Calculated properties

Crystal  Space group  Theory  Average plasma frequency [eV]
La1 Mg1 Si2  No. 141  r2SCAN+rVV10, from the Fermi surface  3.06
Ag1 Al3 Y3  No. 12  r2SCAN, from the Fermi surface  2.47
ZnTi4N3  P63/mmc  r2SCAN, from the Fermi surface  3.14
ScMnGe  P-62m  r2SCAN+rVV10, from the Fermi surface  1.32